Calculated properties

According to RPBE//rev-vdW-DF2, the reaction MoOF* → MoF* + O* on Mo(110) precovered with 6.2 O per nm² (1.12 nm² cell) (remark: the layer rearranges into a higher form than its reference, and a lower one may exist) has an activation barrier from the adsorbed reactant of 0.74 eV and an energy of the transition state less that on the clean surface, both relative to the gas of 1.04 eV. At the rev-vdW-DF2 level, splitting of chemisorbed Al(CH3)ClF into adsorbed Al(CH3)Cl and a fluorine adatom on Al-terminated RuAl(100) (remark: this method missed its lab check) shows an activation barrier from the adsorbed reactant of 1.00 eV and an energy of the transition state relative to the gas-phase reactant of -1.32 eV. According to optB88-vdW//rev-vdW-DF2, cyclo[BBB]* ring opening to BBB* over Ru(0001) (remark: the same calculation in rev-vdW-DF2 missed its lab check) has an activation barrier from the adsorbed reactant of 0.10 eV. At the optB88-vdW//rev-vdW-DF2 level, the surface step Al(Me-amd)(C2H5)2(ads) → Al(Me-amd)(C2H5)(ads) + C2H5(ads) on the Al/Ni termination of NiAl(110) (Me-amd: N,N'-dimethylacetamidinate) (remark: the same calculation in rev-vdW-DF2 missed its lab check) shows an activation barrier from the adsorbed reactant of 0.26 eV and an energy of the transition state relative to the gas-phase reactant of -1.31 eV. According to RPBE//rev-vdW-DF2, the reaction AlH3(N(CH3)3)* → AlH3* + N(CH3)3* on Al-terminated θ-CuAl2(001) precovered with 2.2 acac per nm² (1.83 nm² cell, acac: acetylacetonate) (remark: the surface itself rearranges; the layer rearranges into a higher form than its reference, and a lower one may exist; the layer has a lower arrangement that the search missed; only an estimate, as no saddle converged; the reactant is unbound in this method, so this means little) has an activation barrier from the adsorbed reactant of 0.44 eV. According to r2SCAN+rVV10//rev-vdW-DF2, the reaction SiHOC(CH3)(CHC(CH3)(O))* → SiOC(CH3)(CHC(CH3)(O))* + H* on Ir(211) (remark: the same calculation in rev-vdW-DF2 missed its lab check) has an activation barrier from the adsorbed reactant of 0.88 eV. According to optB88-vdW//rev-vdW-DF2, Mo(NH3)(CO)3(ad) → Mo(NH2)(CO)3(ad) + H(ad) on β-Mo2N(001) (Mo/N-terminated) (remark: the same calculation in rev-vdW-DF2 missed its lab check) has an activation barrier from the adsorbed reactant of 1.37 eV. According to r2SCAN+rVV10//rev-vdW-DF2, CHCHCCHCHC* dissociation into CCHCHCCHC* and H* on the Si-terminated C49-TiSi2(021) surface (a < c < b) (remark: the same calculation in rev-vdW-DF2 missed its lab check; the surface itself rearranges) has an activation barrier from the adsorbed reactant of 0.90 eV.